Within r2SCAN+rVV10, one CO2 molecule in densified SiO₂ glass (at one cell's bottleneck, in a ring of 9 Si and 9 O atoms, centred 1.87 Å from the nearest atom of the undisturbed glass, closest contact O to O 2.25 Å, at the transition state) (remark: the glass is a bond-switching model) is found to have a harmonic wavenumber of the guest with the glass held still (7th highest mode) of 220 cm-1 and a harmonic wavenumber of the guest with the glass held still (8th highest mode) of 170 cm-1.

One NH3 molecule in a-SiCN:H with 21 at.% H (modeled as Si₄₆N₃₂C₂₆H₂₈) (at one cell's bottleneck, in a ring of 7 Si, 5 C and 2 N atoms, centred 1.05 Å from the nearest atom of the undisturbed glass, closest contact H to H 1.61 Å, at the transition state) was studied in r2SCAN+rVV10 (remark: the glass is a bond-switching model; for the intact gas, which may also react with the glass; one of the path's saddles is unconfirmed, so the barrier may be too low; a lower path may be missing), where its harmonic wavenumber of the guest with the glass held still (highest mode) equals 3670 cm-1, its harmonic wavenumber of the guest with the glass held still (2nd highest mode) equals 3510 cm-1, its harmonic wavenumber of the guest with the glass held still (3rd highest mode) equals 3400 cm-1, its harmonic wavenumber of the guest with the glass held still (4th highest mode) equals 1720 cm-1, its harmonic wavenumber of the guest with the glass held still (5th highest mode) equals 1620 cm-1 and its harmonic wavenumber of the guest with the glass held still (6th highest mode) equals 1220 cm-1.